{"formula": "SiC:H glass (10 at.% Si, 55 at.% C and 35 at.% H, 2.283 g/cm3)", "xc": "r2SCAN+rVV10", "remark": "a learned potential made the glass; the glass is under strong stress; this method failed its lab check; its conductivities tend to be low", "harmonic (Allen-Feldman) thermal conductivity at 600 K [W/(m K)]": 1.40}
{"formula": "antimony-tellurium-selenium glass (33 at.% Sb, 35 at.% Te and 32 at.% Se)", "xc": "r2SCAN+rVV10", "remark": "a learned potential made the glass; this method failed its lab check; its conductivities tend to be low", "harmonic (Allen-Feldman) thermal conductivity at 600 K [W/(m K)]": 0.172}
{"formula": "germanium-silicon-arsenic-selenium glass (19 at.% Ge, 11 at.% Si, 29 at.% As and 41 at.% Se)", "xc": "r2SCAN+rVV10", "remark": "a learned potential made the glass; this method failed its lab check; its conductivities tend to be low", "harmonic (Allen-Feldman) thermal conductivity at 100 K [W/(m K)]": 0.146, "harmonic (Allen-Feldman) thermal conductivity at 150 K [W/(m K)]": 0.157, "harmonic (Allen-Feldman) thermal conductivity at 200 K [W/(m K)]": 0.161, "harmonic (Allen-Feldman) thermal conductivity at 250 K [W/(m K)]": 0.163, "harmonic (Allen-Feldman) thermal conductivity at 400 K [W/(m K)]": 0.166, "harmonic (Allen-Feldman) thermal conductivity at 500 K [W/(m K)]": 0.167}
{"formula": "Si23.4Sr14.9O61.7 glass", "xc": "r2SCAN+rVV10", "remark": "a learned potential made the glass; this method failed its lab check; its conductivities tend to be low", "harmonic (Allen-Feldman) thermal conductivity at 100 K [W/(m K)]": 0.363, "harmonic (Allen-Feldman) thermal conductivity at 150 K [W/(m K)]": 0.461, "harmonic (Allen-Feldman) thermal conductivity at 200 K [W/(m K)]": 0.526, "harmonic (Allen-Feldman) thermal conductivity at 250 K [W/(m K)]": 0.572, "harmonic (Allen-Feldman) thermal conductivity at 400 K [W/(m K)]": 0.655, "harmonic (Allen-Feldman) thermal conductivity at 500 K [W/(m K)]": 0.686}
{"formula": "amorphous Si51P26Y23 oxide", "xc": "r2SCAN+rVV10", "remark": "a learned potential made the glass; this method failed its lab check; its conductivities tend to be low", "harmonic (Allen-Feldman) thermal conductivity at 600 K [W/(m K)]": 0.822}
{"formula": "Hf29.6Mg3.5La1.7O65.2 glass", "xc": "r2SCAN+rVV10", "remark": "a learned potential made the glass; this method failed its lab check; its conductivities tend to be low", "harmonic (Allen-Feldman) thermal conductivity at 100 K [W/(m K)]": 0.410, "harmonic (Allen-Feldman) thermal conductivity at 150 K [W/(m K)]": 0.569, "harmonic (Allen-Feldman) thermal conductivity at 200 K [W/(m K)]": 0.691, "harmonic (Allen-Feldman) thermal conductivity at 250 K [W/(m K)]": 0.780, "harmonic (Allen-Feldman) thermal conductivity at 400 K [W/(m K)]": 0.923, "harmonic (Allen-Feldman) thermal conductivity at 500 K [W/(m K)]": 0.966}
{"formula": "PTeSe8 glass", "xc": "r2SCAN+rVV10", "remark": "a learned potential made the glass; this method failed its lab check; its conductivities tend to be low", "harmonic (Allen-Feldman) thermal conductivity at 100 K [W/(m K)]": 0.124, "harmonic (Allen-Feldman) thermal conductivity at 150 K [W/(m K)]": 0.129, "harmonic (Allen-Feldman) thermal conductivity at 200 K [W/(m K)]": 0.131, "harmonic (Allen-Feldman) thermal conductivity at 250 K [W/(m K)]": 0.132, "harmonic (Allen-Feldman) thermal conductivity at 400 K [W/(m K)]": 0.133, "harmonic (Allen-Feldman) thermal conductivity at 500 K [W/(m K)]": 0.133}
{"formula": "amorphous Sb17Ge13Te59Se11", "xc": "r2SCAN+rVV10", "remark": "a learned potential made the glass; this method failed its lab check; its conductivities tend to be low", "harmonic (Allen-Feldman) thermal conductivity at 100 K [W/(m K)]": 0.138, "harmonic (Allen-Feldman) thermal conductivity at 150 K [W/(m K)]": 0.143, "harmonic (Allen-Feldman) thermal conductivity at 200 K [W/(m K)]": 0.145, "harmonic (Allen-Feldman) thermal conductivity at 250 K [W/(m K)]": 0.146, "harmonic (Allen-Feldman) thermal conductivity at 400 K [W/(m K)]": 0.147, "harmonic (Allen-Feldman) thermal conductivity at 500 K [W/(m K)]": 0.147}
{"formula": "amorphous As43S40Se17", "xc": "r2SCAN+rVV10", "remark": "a learned potential made the glass; this method failed its lab check; its conductivities tend to be low", "harmonic (Allen-Feldman) thermal conductivity at 100 K [W/(m K)]": 0.143, "harmonic (Allen-Feldman) thermal conductivity at 150 K [W/(m K)]": 0.154, "harmonic (Allen-Feldman) thermal conductivity at 200 K [W/(m K)]": 0.160, "harmonic (Allen-Feldman) thermal conductivity at 250 K [W/(m K)]": 0.163, "harmonic (Allen-Feldman) thermal conductivity at 400 K [W/(m K)]": 0.167, "harmonic (Allen-Feldman) thermal conductivity at 500 K [W/(m K)]": 0.168}
{"formula": "germanium-arsenic-tellurium-selenium glass (21 at.% Ge, 18 at.% As, 47 at.% Te and 14 at.% Se)", "xc": "r2SCAN+rVV10", "remark": "a learned potential made the glass; this method failed its lab check; its conductivities tend to be low", "harmonic (Allen-Feldman) thermal conductivity at 600 K [W/(m K)]": 0.131}
{"formula": "Al17Si11.3Y9.4O62.3 glass", "xc": "r2SCAN+rVV10", "remark": "a learned potential made the glass; this method failed its lab check; its conductivities tend to be low", "harmonic (Allen-Feldman) thermal conductivity at 100 K [W/(m K)]": 0.447, "harmonic (Allen-Feldman) thermal conductivity at 150 K [W/(m K)]": 0.638, "harmonic (Allen-Feldman) thermal conductivity at 200 K [W/(m K)]": 0.775, "harmonic (Allen-Feldman) thermal conductivity at 250 K [W/(m K)]": 0.872, "harmonic (Allen-Feldman) thermal conductivity at 400 K [W/(m K)]": 1.04, "harmonic (Allen-Feldman) thermal conductivity at 500 K [W/(m K)]": 1.09}
{"formula": "Ti20.2Ta7.5Sc3.3Zr1.6O67.4 glass", "xc": "r2SCAN+rVV10", "remark": "a learned potential made the glass; this method failed its lab check; its conductivities tend to be low", "harmonic (Allen-Feldman) thermal conductivity at 600 K [W/(m K)]": 1.17}
{"formula": "germanium-arsenic-sulfur glass (31 at.% Ge, 37 at.% As and 32 at.% S)", "xc": "r2SCAN+rVV10", "remark": "a learned potential made the glass; this method failed its lab check; its conductivities tend to be low", "harmonic (Allen-Feldman) thermal conductivity at 100 K [W/(m K)]": 0.180, "harmonic (Allen-Feldman) thermal conductivity at 150 K [W/(m K)]": 0.196, "harmonic (Allen-Feldman) thermal conductivity at 200 K [W/(m K)]": 0.204, "harmonic (Allen-Feldman) thermal conductivity at 250 K [W/(m K)]": 0.208, "harmonic (Allen-Feldman) thermal conductivity at 400 K [W/(m K)]": 0.212, "harmonic (Allen-Feldman) thermal conductivity at 500 K [W/(m K)]": 0.213}
{"formula": "Si0.167B0.333N0.5:H glass (40 at.% H, 2.261 g/cm3)", "xc": "r2SCAN+rVV10", "remark": "a learned potential made the glass; this method failed its lab check; its conductivities tend to be low", "harmonic (Allen-Feldman) thermal conductivity at 100 K [W/(m K)]": 0.381, "harmonic (Allen-Feldman) thermal conductivity at 150 K [W/(m K)]": 0.582, "harmonic (Allen-Feldman) thermal conductivity at 200 K [W/(m K)]": 0.744, "harmonic (Allen-Feldman) thermal conductivity at 250 K [W/(m K)]": 0.876, "harmonic (Allen-Feldman) thermal conductivity at 400 K [W/(m K)]": 1.14, "harmonic (Allen-Feldman) thermal conductivity at 500 K [W/(m K)]": 1.25}
{"formula": "Ta26.8Ti2O71.1 glass", "xc": "r2SCAN+rVV10", "remark": "a learned potential made the glass; this method failed its lab check; its conductivities tend to be low", "harmonic (Allen-Feldman) thermal conductivity at 600 K [W/(m K)]": 0.796}
{"formula": "In13.1Ga10.3Sn8.7Zn7.6O60.2 glass", "xc": "r2SCAN+rVV10", "remark": "a learned potential made the glass; this method failed its lab check; its conductivities tend to be low", "harmonic (Allen-Feldman) thermal conductivity at 600 K [W/(m K)]": 0.894}
{"formula": "Zn25.9Sn10.7Mg8O55.4 glass", "xc": "r2SCAN+rVV10", "remark": "a learned potential made the glass; this method failed its lab check; its conductivities tend to be low", "harmonic (Allen-Feldman) thermal conductivity at 600 K [W/(m K)]": 0.905}
{"formula": "germanium-antimony-sulfur glass (8 at.% Ge, 26 at.% Sb and 66 at.% S)", "xc": "r2SCAN+rVV10", "remark": "a learned potential made the glass; this method failed its lab check; its conductivities tend to be low", "harmonic (Allen-Feldman) thermal conductivity at 100 K [W/(m K)]": 0.150, "harmonic (Allen-Feldman) thermal conductivity at 150 K [W/(m K)]": 0.166, "harmonic (Allen-Feldman) thermal conductivity at 200 K [W/(m K)]": 0.174, "harmonic (Allen-Feldman) thermal conductivity at 250 K [W/(m K)]": 0.178, "harmonic (Allen-Feldman) thermal conductivity at 400 K [W/(m K)]": 0.183, "harmonic (Allen-Feldman) thermal conductivity at 500 K [W/(m K)]": 0.185}
{"formula": "germanium-antimony-tellurium-selenium glass (21 at.% Ge, 10 at.% Sb, 9 at.% Te and 60 at.% Se)", "xc": "r2SCAN+rVV10", "remark": "a learned potential made the glass; this method failed its lab check; its conductivities tend to be low", "harmonic (Allen-Feldman) thermal conductivity at 600 K [W/(m K)]": 0.136}
{"formula": "Si31.2K4.3O64.5 glass", "xc": "r2SCAN+rVV10", "remark": "a learned potential made the glass; the cells have voids; this method failed its lab check; its conductivities tend to be low", "harmonic (Allen-Feldman) thermal conductivity at 600 K [W/(m K)]": 0.991}
{"formula": "Si26.1Al8.7O65.2 glass", "xc": "r2SCAN+rVV10", "remark": "a learned potential made the glass; this method failed its lab check; its conductivities tend to be low", "harmonic (Allen-Feldman) thermal conductivity at 600 K [W/(m K)]": 1.12}
{"formula": "Al34.1Nb4.2O61.7 glass", "xc": "r2SCAN+rVV10", "remark": "a learned potential made the glass; this method failed its lab check; its conductivities tend to be low", "harmonic (Allen-Feldman) thermal conductivity at 100 K [W/(m K)]": 0.516, "harmonic (Allen-Feldman) thermal conductivity at 150 K [W/(m K)]": 0.823, "harmonic (Allen-Feldman) thermal conductivity at 200 K [W/(m K)]": 1.06, "harmonic (Allen-Feldman) thermal conductivity at 250 K [W/(m K)]": 1.24, "harmonic (Allen-Feldman) thermal conductivity at 400 K [W/(m K)]": 1.54, "harmonic (Allen-Feldman) thermal conductivity at 500 K [W/(m K)]": 1.64}
{"formula": "germanium-antimony-selenium glass (34 at.% Ge, 34 at.% Sb and 32 at.% Se)", "xc": "r2SCAN+rVV10", "remark": "a learned potential made the glass; this method failed its lab check; its conductivities tend to be low", "harmonic (Allen-Feldman) thermal conductivity at 600 K [W/(m K)]": 0.181}
{"formula": "SiN0.515 glass (2.551 g/cm3)", "xc": "r2SCAN+rVV10", "remark": "a learned potential made the glass; this method failed its lab check; its conductivities tend to be low", "harmonic (Allen-Feldman) thermal conductivity at 600 K [W/(m K)]": 1.03}